crystal, symmetry, case, theory, remark, result
Hf3PtS4Te4, P2/m, "two-dimensional structure, layer number N = 1", HSE06+D3(BJ), doubtful: it includes the strain energy of another functional's geometry, formation energy -0.87 eV/atom
NbWS3Se, P3m1, "neutral S vacancy (site 1 of 6), 48-atom cell, μi = μi(pure element)", DFT (LDA), doubtful: it includes the strain energy of another functional's geometry, formation energy 4.29 eV
tin germanide (SnGe2), I-4m2, "(100) facet, 8.4 Å slab, dangling bonds saturated with H", DFT-HSE06, -, theoretical smallest direct gap 1.029 eV
tantalum niobium vanadium oxide (TaNbV2O6), R3, "substitutional Zr on the Ta site, 1 of 4 replaced", DFT-PBEsol, doubtful: the cell isn't fully relaxed, density of states within about 0.4 eV of the Fermi level 0.451 states/eV per atom; spin polarisation near the Fermi level 13.90 %; net spin moment of the cell 12.94 μB; largest spin moment on one atom 1.523 μB